Calculated properties

Compound; Space group; Case; Functional; Remark; Result; expt.
carbon dioxide; I-42d; -; r2SCAN+D3(BJ)-ATM; -; "lowest zone-centre optic mode frequency (negative when imaginary) 360.5 cm^-1; average ε_∞ 3.090; long-wavelength index of refraction (isotropic average) 1.758; birefringence (n_e − n_o) -0.006"; CO2 (solid, Pa-3): refractive index = 1.41 (at 589 nm)
manganese selenide; P63/mmc; -0.5% strain applied along the [0001] axis; DFT-PBEsol; -; lowest zone-centre optic mode frequency (negative when imaginary) 95.91 cm^-1; -
Ir1 Mo1 Ti2; Fm-3m; -; DFT-PBEsol; -; lowest zone-centre optic mode frequency (negative when imaginary) 176.5 cm^-1; -
titanium dioxide; P42/nmc; with the lattice vectors of ZrO2; DFT-PBEsol; -; "lowest zone-centre optic mode frequency (negative when imaginary) -142.2 cm^-1; average ε_∞ 8.855; long-wavelength index of refraction (isotropic average) 2.976; birefringence (n_e − n_o) -0.602"; "unstrained TiO2 (anatase, I41/amd): refractive index = 2.52; unstrained TiO2 (rutile, P42/mnm): electronic permittivity = 7.37 (weighted mean over directions), size of the birefringence = 0.287 (mean value)"
zinc-blende mercury selenide; -; biaxially strained by -1.2% in the (111) plane; PET-MAD-S 1.6 (machine-learned potential); -; lowest zone-centre optic mode frequency (negative when imaginary) 113.1 cm^-1; -
Al1 As1 Ga1 P1; Pmc21; at 0.5 GPa; DFT-PBEsol; -; lowest zone-centre optic mode frequency (negative when imaginary) 67.78 cm^-1; -
C15 ZrMo2; Fd-3m; -; DFT-r2SCAN; -; lowest zone-centre optic mode frequency (negative when imaginary) 171.3 cm^-1; -
Ba1 Sr1 Te6 Zr2; P-6m2; -; DFT-PBE; -; lowest zone-centre optic mode frequency (negative when imaginary) -60.79 cm^-1; -
Al3 As1 P1 Sb1; P3m1; +1.5% [0001]/[11-20] shear strain; DFT-PBEsol; -; lowest zone-centre optic mode frequency (negative when imaginary) 51.28 cm^-1; -
gallium niobate; Cmmm; -; DFT-PBE; -; lowest zone-centre optic mode frequency (negative when imaginary) -55.30 cm^-1; -
Si2GeSn; P-4m2; -1% uniaxial strain along [001]; DFT-r2SCAN; -; lowest zone-centre optic mode frequency (negative when imaginary) 84.20 cm^-1; -
Cd1 O2 Zn1; R3m; -; DFT-PBEsol; -; lowest zone-centre optic mode frequency (negative when imaginary) 60.89 cm^-1; -
B4 Co1 Mn1 Ni2; Pm; -; SevenNet-l3i5 (machine-learned potential); -; lowest zone-centre optic mode frequency (negative when imaginary) 151.6 cm^-1; -
Hg5 S2 Se1 Te2; I4mm; -; MACE-MPA-0 (machine-learned potential); -; lowest zone-centre optic mode frequency (negative when imaginary) -36.83 cm^-1; -
Ge1 O4 Si1; I41md; -; DFT-PBEsol; -; "lowest zone-centre optic mode frequency (negative when imaginary) 185.0 cm^-1; average ε_∞ 3.873; long-wavelength index of refraction (isotropic average) 1.968; birefringence (n_e − n_o) 0.069"; -
Cd1 S4 Zn3; P3m1; biaxially strained by -0.75% in the (10-10) plane; DFT-PBE; -; "lowest zone-centre optic mode frequency (negative when imaginary) 41.65 cm^-1; average ε_∞ 5.960"; -
Ba3 Se1 Si1; P3m1; -; DFT-PBE; -; lowest zone-centre optic mode frequency (negative when imaginary) 24.20 cm^-1; -
magnesium orthosilicate; P-3m1; biaxially strained by -3% in the (10-10) plane; DFT-PBEsol; -; lowest zone-centre optic mode frequency (negative when imaginary) 144.1 cm^-1; -
Cd6 S1 Te5; P-4m2; -; PET-MAD-S 1.6 (machine-learned potential); -; lowest zone-centre optic mode frequency (negative when imaginary) 25.55 cm^-1; -
bismuth tellurochloride; P63mc; -; r2SCAN+rVV10; -; lowest zone-centre optic mode frequency (negative when imaginary) 19.93 cm^-1; -
Ge1 Mo1 Ti1; P-62m; -; PET-OMat-S (machine-learned potential); -; lowest zone-centre optic mode frequency (negative when imaginary) 110.8 cm^-1; -
rutile SnO2; P42/mnm; +1.2% biaxial strain in the (110) plane; DFT-PBEsol; -; lowest zone-centre optic mode frequency (negative when imaginary) 116.2 cm^-1; -
willemite-II silicon nitride; -; -; DFT-PBE; -; lowest zone-centre optic mode frequency (negative when imaginary) 277.1 cm^-1; -
Sb2 Se2 Te1; R-3m; biaxially strained by +1% in the (0001) plane; PBE+D3(BJ); -; lowest zone-centre optic mode frequency (negative when imaginary) 57.63 cm^-1; -
Sb2RuFeO6; Pmm2; -; PET-OMat-S (machine-learned potential); doubtful: it relaxed to a cell whose proportions differ from the given one's by over 8%; lowest zone-centre optic mode frequency (negative when imaginary) -144.3 cm^-1; -
cubic barium fluoride; -; -; DFT-PBE; -; lowest zone-centre optic mode frequency (negative when imaginary) 166.9 cm^-1; -
B5P3As2; R3m; -; DFT (LDA); -; lowest zone-centre optic mode frequency (negative when imaginary) 109.0 cm^-1; -
S; P3121; -; r2SCAN+D3(BJ); -; lowest zone-centre optic mode frequency (negative when imaginary) 117.0 cm^-1; -
perovskite-type RbNbO3; Amm2; -1.5% biaxial strain in the (001) plane; DFT-PBEsol; -; "lowest zone-centre optic mode frequency (negative when imaginary) 151.0 cm^-1; average ε_∞ 5.375; long-wavelength index of refraction (isotropic average) 2.318"; -
Ge3 Nb1 Si3 W2; I4mm; -; PET-OMat-S (machine-learned potential); -; lowest zone-centre optic mode frequency (negative when imaginary) 92.86 cm^-1; -
scandium aluminate; R32; -; SevenNet-0 (machine-learned potential); -; lowest zone-centre optic mode frequency (negative when imaginary) 209.8 cm^-1; -
CuAu-ordered GaInP2; P-4m2; -; PET-OMat-S (machine-learned potential); -; lowest zone-centre optic mode frequency (negative when imaginary) 75.15 cm^-1; -